DFT results

r²SCAN run on CsRhSe2 (11-20) (R3m, no. 160), 5.8 Å thin film finished: average nearest-neighbor distance = 2.706 Å, film thickness measured between the outermost atomic centers = 5.476 Å, minimum distance between any two atoms = 2.407 Å
GGA-PBEsol run on HfZrN (P3m1, no. 156) finished: electronic DOS in a window of about ±0.4 eV centered on the Fermi energy = 0.747 states/eV per atom
HSE run on LaZnAsN (11-20) (R3m, no. 160), 5.9 Å thin film finished: calculated energy gap = 0.00 eV
r²SCAN run on Ga8Al4As2BiSb9 (Pm, no. 6), close dopant pair finished: calculated electronic gap between occupied and empty levels = 0.000 eV
r²SCAN run on MgTiPd14 (P4/mmm, no. 123), neutral Mg_Pd defect (site 4 of 5), 32-site supercell (remark: doubtful: the average over energy may be far from the value at the Fermi level itself, and can even change the other way) finished: electronic DOS in a window of about ±0.4 eV centered on the Fermi energy = 0.891 states/eV per atom
r2SCAN+SOC run on Ti6IrPd (Pm-3, no. 200) finished: electronic DOS in a window of about ±0.4 eV centered on the Fermi energy = 1.271 states/eV per atom
GGA-PBEsol run on YIrSn (Pnma, no. 62) finished: electronic DOS in a window of about ±0.4 eV centered on the Fermi energy = 0.540 states/eV per atom
TM run on Y8SnSb3Te4 (R-3m, no. 166) finished: electronic DOS in a window of about ±0.4 eV centered on the Fermi energy = 0.359 states/eV per atom